First-principles data

At the rev-vdW-DF2 level, the reaction Sc(Me-amd)Cp2(g) + 5/2 [AlCl3]2(g) + 7 H2(g) → Al3Sc(s) + Al(Me-amd)Cl2(g) + AlCp(g) + CpH(g) + 13 HCl(g) (Me-amd: N,N'-dimethylacetamidinate) (remark: this method missed its lab check, putting depositions too far uphill) shows a ΔE<sub>rxn</sub> (electronic) of 17.48 eV, a free energy change of the reaction at 200 °C, 1 bar of each gas of 13.33 eV, a free energy change of the reaction at 300 °C, 1 bar of each gas of 12.48 eV and a free energy change of the reaction at 400 °C, 1 bar of each gas of 11.64 eV. According to RPBE//rev-vdW-DF2, the reaction Ru(tmm)(CO)3(g) + H2(g) → Ru(s) + 2 C2H4(g) + 3 CO(g) (tmm: trimethylenemethane) (remark: this method missed its lab check, putting depositions too far uphill) has a ΔE<sub>rxn</sub> (electronic) of 2.20 eV, a free energy change of the reaction at 200 °C, 1 bar of each gas of -0.18 eV, a free energy change of the reaction at 300 °C, 1 bar of each gas of -0.66 eV and a free energy change of the reaction at 400 °C, 1 bar of each gas of -1.13 eV. According to r2SCAN+rVV10//rev-vdW-DF2, the reaction Mo(acac)3(g) + 18 N2O(g) → Mo(s) + 9 CO2(g) + 6 CO(g) + 21/2 H2(g) + 18 N2(g) (acac: acetylacetonate) (remark: this method missed its lab check, putting depositions too far uphill) has a ΔE<sub>rxn</sub> (electronic) of -29.95 eV, a free energy change of the reaction at 200 °C, 1 bar of each gas of -49.64 eV, a free energy change of the reaction at 300 °C, 1 bar of each gas of -53.07 eV and a free energy change of the reaction at 400 °C, 1 bar of each gas of -56.55 eV. At the RPBE//rev-vdW-DF2 level, the net deposition reaction W(CO)<sub>6</sub> (g) + 2 SiH<sub>3</sub>N(CH<sub>3</sub>)<sub>2</sub> (g) -> WSi<sub>2</sub> (s) + 2 HN(CH<sub>3</sub>)<sub>2</sub> (g) + 6 CO (g) + 2 H<sub>2</sub> (g) (remark: this method missed its lab check, putting depositions too far uphill) shows a ΔE<sub>rxn</sub> (electronic) of 3.61 eV, a free energy change of the reaction at 200 °C, 1 bar of each gas of -1.07 eV, a free energy change of the reaction at 300 °C, 1 bar of each gas of -1.98 eV and a free energy change of the reaction at 400 °C, 1 bar of each gas of -2.88 eV. According to RPBE//rev-vdW-DF2, the reaction TiBr4(g) + 7/2 [AlI3]2(g) + 13/2 H2(g) → Al3Ti(s) + 4 AlBrI2(g) + 13 HI(g) (remark: this method missed its lab check, putting depositions too far uphill) has a ΔE<sub>rxn</sub> (electronic) of 13.14 eV, a free energy change of the reaction at 200 °C, 1 bar of each gas of 8.03 eV, a free energy change of the reaction at 300 °C, 1 bar of each gas of 7.09 eV and a free energy change of the reaction at 400 °C, 1 bar of each gas of 6.17 eV. According to rev-vdW-DF2, the reaction Ti(CH3)2Cp2(g) + 4 SiH3Cl(g) → TiSi2(s) + 2 SiCl2(g) + 6 C2H4(g) + 2 H2(g) (remark: this method missed its lab check, putting depositions too far uphill) has a ΔE<sub>rxn</sub> (electronic) of 3.22 eV, a free energy change of the reaction at 200 °C, 1 bar of each gas of -0.24 eV, a free energy change of the reaction at 300 °C, 1 bar of each gas of -0.99 eV and a free energy change of the reaction at 400 °C, 1 bar of each gas of -1.74 eV. According to optB88-vdW//rev-vdW-DF2, the reaction Ni(dmap)2(g) + 2/3 Si3H8(g) → NiSi2(s) + 2 CH3N(CH3)CH2C(CH3)O(g) + 11/3 H2(g) (dmap: 1-dimethylamino-2-propoxide) (remark: this method missed its lab check, putting depositions too far uphill) has a ΔE<sub>rxn</sub> (electronic) of -0.12 eV, a free energy change of the reaction at 200 °C, 1 bar of each gas of -3.33 eV, a free energy change of the reaction at 300 °C, 1 bar of each gas of -3.90 eV and a free energy change of the reaction at 400 °C, 1 bar of each gas of -4.48 eV. At the r2SCAN+rVV10//rev-vdW-DF2 level, the reaction Ni(iPr-dad)2(g) + 3 Al(CH3)3(g) → NiAl3(s) + 6 CH3CCH(g) + 3/2 C2H2(g) + 4 HCN(g) + 14 H2(g) (iPr-dad: 1,4-diisopropyl-1,4-diazabutadiene) (remark: this method missed its lab check, putting depositions too far uphill) shows a ΔE<sub>rxn</sub> (electronic) of 27.52 eV, a free energy change of the reaction at 200 °C, 1 bar of each gas of 10.17 eV, a free energy change of the reaction at 300 °C, 1 bar of each gas of 7.25 eV and a free energy change of the reaction at 400 °C, 1 bar of each gas of 4.32 eV. At the optB88-vdW//rev-vdW-DF2 level, the reaction 3 Ni(CH2CHCH2)2(g) + SiH4(g) → Ni3Si(s) + 5 CH3CHCH2(g) + CH2CCH2(g) (remark: this method missed its lab check, putting depositions too far uphill) shows a ΔE<sub>rxn</sub> (electronic) of -4.89 eV, a free energy change of the reaction at 200 °C, 1 bar of each gas of -6.47 eV, a free energy change of the reaction at 300 °C, 1 bar of each gas of -6.85 eV and a free energy change of the reaction at 400 °C, 1 bar of each gas of -7.23 eV. According to rev-vdW-DF2, the reaction of gaseous TaF<sub>5</sub> with 13/4 SiH<sub>3</sub>N(CH<sub>3</sub>)<sub>2</sub>(g) to give solid TaSi<sub>2</sub>, 5/4 SiF<sub>4</sub>(g), 13/4 CH<sub>3</sub>NCH<sub>2</sub>(g) and 13/2 H<sub>2</sub>(g) (remark: this method missed its lab check, putting depositions too far uphill) has a ΔE<sub>rxn</sub> (electronic) of 1.92 eV, a free energy change of the reaction at 200 °C, 1 bar of each gas of -2.49 eV, a free energy change of the reaction at 300 °C, 1 bar of each gas of -3.26 eV and a free energy change of the reaction at 400 °C, 1 bar of each gas of -4.04 eV. According to optB88-vdW//rev-vdW-DF2, the reaction 2 Al(C2H5)3(g) + 1/2 [NiCl2]2(g) → Ni(s) + 2 Al(C2H5)2Cl(g) + C2H4(g) + C2H6(g) (remark: this method missed its lab check, putting depositions too far uphill) has a ΔE<sub>rxn</sub> (electronic) of -3.11 eV, a free energy change of the reaction at 200 °C, 1 bar of each gas of -3.95 eV, a free energy change of the reaction at 300 °C, 1 bar of each gas of -4.12 eV and a free energy change of the reaction at 400 °C, 1 bar of each gas of -4.28 eV. At the RPBE//rev-vdW-DF2 level, the reaction Ir(EtCp)(cod)(g) + 39/2 H2(g) → Ir(s) + 15 CH4(g) (cod: 1,5-cyclooctadiene) (remark: this method missed its lab check, putting depositions too far uphill) shows a ΔE<sub>rxn</sub> (electronic) of -17.68 eV, a free energy change of the reaction at 200 °C, 1 bar of each gas of -12.97 eV, a free energy change of the reaction at 300 °C, 1 bar of each gas of -12.56 eV and a free energy change of the reaction at 400 °C, 1 bar of each gas of -12.08 eV. At the rev-vdW-DF2 level, the reaction Rh(hfac)(CO)2(g) + CH3CH(CH3)OH(g) → Rh(s) + 1/2 Hhfac(g) + CH3C(CH3)O(g) + CHF3(g) + 1/4 C2H4(g) + 3 CO(g) (Hhfac: hexafluoroacetylacetone (enol), hfac: hexafluoroacetylacetonate) (remark: this method missed its lab check, putting depositions too far uphill) shows a ΔE<sub>rxn</sub> (electronic) of 2.39 eV, a free energy change of the reaction at 200 °C, 1 bar of each gas of -0.78 eV, a free energy change of the reaction at 300 °C, 1 bar of each gas of -1.38 eV and a free energy change of the reaction at 400 °C, 1 bar of each gas of -1.96 eV. At the RPBE//rev-vdW-DF2 level, the reaction 3 IrCp(CO)2(g) + 5 SiH3N(CH3)2(g) → Ir3Si5(s) + 4 CpH(g) + 5 HCN(g) + 6 CO(g) + 31/2 H2(g) (remark: this method missed its lab check, putting depositions too far uphill) shows a ΔE<sub>rxn</sub> (electronic) of 10.74 eV, a free energy change of the reaction at 200 °C, 1 bar of each gas of -5.72 eV, a free energy change of the reaction at 300 °C, 1 bar of each gas of -8.57 eV and a free energy change of the reaction at 400 °C, 1 bar of each gas of -11.42 eV. According to rev-vdW-DF2, the reaction 8/7 MoSi2(s) + MoI4(g) → 3/7 Mo5Si3(s) + SiI4(g) (remark: this method missed its lab check, putting depositions too far uphill) has a ΔE<sub>rxn</sub> (electronic) of -1.22 eV, a free energy change of the reaction at 200 °C, 1 bar of each gas of -1.12 eV, a free energy change of the reaction at 300 °C, 1 bar of each gas of -1.11 eV and a free energy change of the reaction at 400 °C, 1 bar of each gas of -1.08 eV. According to optB88-vdW//rev-vdW-DF2, the reaction 1/2 IrAl(s) + AlH(CH3)2(g) → 1/2 IrAl3(s) + 1/4 C(s) + 7/4 CH4(g) (remark: this method missed its lab check, putting depositions too far uphill) has a ΔE<sub>rxn</sub> (electronic) of -1.79 eV, a free energy change of the reaction at 200 °C, 1 bar of each gas of -1.79 eV, a free energy change of the reaction at 300 °C, 1 bar of each gas of -1.82 eV and a free energy change of the reaction at 400 °C, 1 bar of each gas of -1.84 eV. According to r2SCAN+rVV10//rev-vdW-DF2, the reaction 1/2 CoSi(s) + SiH2Cl2(g) → 1/2 CoSi2(s) + 1/2 SiCl4(g) + H2(g) (remark: not checked against measurements) has a ΔE<sub>rxn</sub> (electronic) of -0.21 eV, a free energy change of the reaction at 200 °C, 1 bar of each gas of -0.40 eV, a free energy change of the reaction at 300 °C, 1 bar of each gas of -0.43 eV and a free energy change of the reaction at 400 °C, 1 bar of each gas of -0.46 eV. According to r2SCAN+rVV10//rev-vdW-DF2, the reaction of gaseous NbBr<sub>5</sub> with 9/2 SiH<sub>3</sub>CH<sub>3</sub>(g) to give solid NbSi<sub>2</sub>, 5/2 SiBr<sub>2</sub>(g), 27/4 H<sub>2</sub>(g) and 9/2 CH<sub>3</sub>(g) (remark: this method missed its lab check, putting depositions too far uphill) has a ΔE<sub>rxn</sub> (electronic) of 11.39 eV, a free energy change of the reaction at 200 °C, 1 bar of each gas of 5.42 eV, a free energy change of the reaction at 300 °C, 1 bar of each gas of 4.34 eV and a free energy change of the reaction at 400 °C, 1 bar of each gas of 3.26 eV. At the optB88-vdW//rev-vdW-DF2 level, the reaction Rh(acac)(CO)2(g) → Rh(s) + 13/4 C(s) + 2 CO2(g) + 7/4 CH4(g) (acac: acetylacetonate) (remark: this method missed its lab check, putting depositions too far uphill) shows a ΔE<sub>rxn</sub> (electronic) of -2.48 eV, a free energy change of the reaction at 200 °C, 1 bar of each gas of -4.07 eV, a free energy change of the reaction at 300 °C, 1 bar of each gas of -4.38 eV and a free energy change of the reaction at 400 °C, 1 bar of each gas of -4.67 eV. According to r2SCAN+rVV10//rev-vdW-DF2, the reaction Cu(P(CH3)3)(acac)(g) + 3 Al(CH3)3(g) → CuAl2(s) + Al(acac)(CH3)2(g) + P(CH3)3(g) + 7/16 CH2CCHCCH(g) + 77/16 CH4(g) (acac: acetylacetonate) (remark: this method missed its lab check, putting depositions too far uphill) has a ΔE<sub>rxn</sub> (electronic) of -3.52 eV, a free energy change of the reaction at 200 °C, 1 bar of each gas of -4.70 eV, a free energy change of the reaction at 300 °C, 1 bar of each gas of -4.94 eV and a free energy change of the reaction at 400 °C, 1 bar of each gas of -5.17 eV. At the r2SCAN+rVV10//rev-vdW-DF2 level, the reaction Ru(dmbd)(CO)3(g) + 3 [AlH(CH3)2]2(g) → RuAl6(s) + dmbd(g) + 3 CO(g) + 6 CH3(g) + 6 CH4(g) (dmbd: 2,3-dimethylbutadiene) (remark: this method missed its lab check, putting depositions too far uphill) shows a ΔE<sub>rxn</sub> (electronic) of 8.27 eV, a free energy change of the reaction at 200 °C, 1 bar of each gas of 0.59 eV, a free energy change of the reaction at 300 °C, 1 bar of each gas of -0.92 eV and a free energy change of the reaction at 400 °C, 1 bar of each gas of -2.40 eV. At the RPBE//rev-vdW-DF2 level, the reaction 4/3 NiAl(s) + Al(CH3)2Cl(g) → 2/3 Ni2Al3(s) + 1/3 AlCl3(s) + 1/2 C(s) + 3/2 CH4(g) (remark: this method missed its lab check, putting depositions too far uphill) shows a ΔE<sub>rxn</sub> (electronic) of -0.90 eV, a free energy change of the reaction at 200 °C, 1 bar of each gas of -0.70 eV, a free energy change of the reaction at 300 °C, 1 bar of each gas of -0.67 eV and a free energy change of the reaction at 400 °C, 1 bar of each gas of -0.63 eV. At the rev-vdW-DF2 level, the reaction TaCl5(g) + 5/3 (CH3)3CNH2(g) → TaN(s) + 5/3 CH3C(CH2)CH3(g) + 1/3 N2(g) + 5 HCl(g) (remark: this method missed its lab check, putting depositions too far uphill) shows a ΔE<sub>rxn</sub> (electronic) of 3.89 eV, a free energy change of the reaction at 200 °C, 1 bar of each gas of 0.42 eV, a free energy change of the reaction at 300 °C, 1 bar of each gas of -0.17 eV and a free energy change of the reaction at 400 °C, 1 bar of each gas of -0.76 eV. At the r2SCAN+rVV10//rev-vdW-DF2 level, the reaction 31 NiCp2(g) + 6 Si2Cl6(g) + 49 H2(g) → Ni31Si12(s) + 62 CpH(g) + 36 HCl(g) (remark: this method missed its lab check, putting depositions too far uphill) shows a ΔE<sub>rxn</sub> (electronic) of -9.62 eV, a free energy change of the reaction at 200 °C, 1 bar of each gas of -18.13 eV, a free energy change of the reaction at 300 °C, 1 bar of each gas of -20.77 eV and a free energy change of the reaction at 400 °C, 1 bar of each gas of -23.11 eV. According to rev-vdW-DF2, the reaction Co(iPr-dad)2(g) + SiH3N(CH3)2(g) → CoSi(s) + 2 CH3CH(CH3)NCCHNC(CH3)CH3(g) + CH3NCH2(g) + 4 H2(g) (iPr-dad: 1,4-diisopropyl-1,4-diazabutadiene) (remark: this method missed its lab check, putting depositions too far uphill) has a ΔE<sub>rxn</sub> (electronic) of 3.76 eV, a free energy change of the reaction at 200 °C, 1 bar of each gas of -0.57 eV, a free energy change of the reaction at 300 °C, 1 bar of each gas of -1.31 eV and a free energy change of the reaction at 400 °C, 1 bar of each gas of -2.06 eV. At the r2SCAN+rVV10//rev-vdW-DF2 level, the reaction 3 Mo(CO)6(g) + 2 SiH2I2(g) → Mo3Si(s) + SiI4(g) + 18 CO(g) + 2 H2(g) (remark: this method missed its lab check, putting depositions too far uphill) shows a ΔE<sub>rxn</sub> (electronic) of 14.29 eV, a free energy change of the reaction at 200 °C, 1 bar of each gas of 2.68 eV, a free energy change of the reaction at 300 °C, 1 bar of each gas of 0.48 eV and a free energy change of the reaction at 400 °C, 1 bar of each gas of -1.69 eV. At the r2SCAN+rVV10//rev-vdW-DF2 level, the reaction 2 RuAl(s) + Al(CH3)3(g) → Ru2Al3(s) + 3/4 C(s) + 9/4 CH4(g) (remark: this method missed its lab check, putting depositions too far uphill) shows a ΔE<sub>rxn</sub> (electronic) of -2.29 eV, a free energy change of the reaction at 200 °C, 1 bar of each gas of -2.58 eV, a free energy change of the reaction at 300 °C, 1 bar of each gas of -2.64 eV and a free energy change of the reaction at 400 °C, 1 bar of each gas of -2.70 eV. According to RPBE//rev-vdW-DF2, the reaction Mo(N(CH3)2)4(g) + 4 SiH3Cl(g) → MoSi2(s) + 4 CH3NCH2(g) + 2 SiCl2(g) + 8 H2(g) (remark: this method missed its lab check, putting depositions too far uphill) has a ΔE<sub>rxn</sub> (electronic) of 3.51 eV, a free energy change of the reaction at 200 °C, 1 bar of each gas of -3.07 eV, a free energy change of the reaction at 300 °C, 1 bar of each gas of -4.24 eV and a free energy change of the reaction at 400 °C, 1 bar of each gas of -5.42 eV. According to RPBE//rev-vdW-DF2, the reaction Ni2Si(s) + SiH4(g) → 2 NiSi(s) + 2 H2(g) (remark: not checked against measurements) has a ΔE<sub>rxn</sub> (electronic) of -0.32 eV, a free energy change of the reaction at 200 °C, 1 bar of each gas of -0.81 eV, a free energy change of the reaction at 300 °C, 1 bar of each gas of -0.90 eV and a free energy change of the reaction at 400 °C, 1 bar of each gas of -0.99 eV. At the RPBE//rev-vdW-DF2 level, the reaction Co(CO)3(NO)(g) + Al(CH3)3(g) → CoAl(s) + HCN(g) + 4 CO(g) + 5/2 H2(g) + CH3(g) (remark: this method missed its lab check, putting depositions too far uphill) shows a ΔE<sub>rxn</sub> (electronic) of 4.50 eV, a free energy change of the reaction at 200 °C, 1 bar of each gas of -0.15 eV, a free energy change of the reaction at 300 °C, 1 bar of each gas of -0.96 eV and a free energy change of the reaction at 400 °C, 1 bar of each gas of -1.77 eV. According to optB88-vdW//rev-vdW-DF2, the reaction Ru(C6H6)(chd)(g) + 1/3 Si3H8(g) → RuSi(s) + 2 C6H6(g) + 7/3 H2(g) (chd: 1,3-cyclohexadiene) (remark: this method missed its lab check, putting depositions too far uphill) has a ΔE<sub>rxn</sub> (electronic) of -2.39 eV, a free energy change of the reaction at 200 °C, 1 bar of each gas of -4.41 eV, a free energy change of the reaction at 300 °C, 1 bar of each gas of -4.77 eV and a free energy change of the reaction at 400 °C, 1 bar of each gas of -5.13 eV. According to RPBE//rev-vdW-DF2, the reaction 4 Ru(acac)3(g) + 26 Al(CH3)2Cl(g) + 12 H2(g) → Ru4Al13(s) + 13 Al(CH3)Cl2(g) + 6 CH3CCC(CH3)O(g) + 6 CH3CHO(g) + 6 CH3CCH(g) + 39 CH3(g) + 12 H2O(g) (acac: acetylacetonate) (remark: this method missed its lab check, putting depositions too far uphill) has a ΔE<sub>rxn</sub> (electronic) of 72.37 eV, a free energy change of the reaction at 200 °C, 1 bar of each gas of 39.36 eV, a free energy change of the reaction at 300 °C, 1 bar of each gas of 33.12 eV and a free energy change of the reaction at 400 °C, 1 bar of each gas of 26.97 eV.